Computed values

Calculations on Ga$_7$InSe$_7$S in P3m1 with PET-OMAD-S+D3(BJ) (machine-learned potential) yield a lowest optical phonon at the zone centre (negative if imaginary) of 15.11 cm⁻¹.
With PET-OMat-S (machine-learned potential), we obtain for Ga$_3$IrTi$_2$ in R-3m a lowest optical phonon at the zone centre (negative if imaginary) of 36.61 cm⁻¹.
Calculations on Hf$_4$C$_3$O in Cmmm with MACE-MPA-0 (machine-learned potential) yield a lowest optical phonon at the zone centre (negative if imaginary) of 108.3 cm⁻¹.
Calculations on C8H28F6N2O4V2 in P-1 with rVV10 yield a lowest optical phonon at the zone centre (negative if imaginary) of 43.86 cm⁻¹.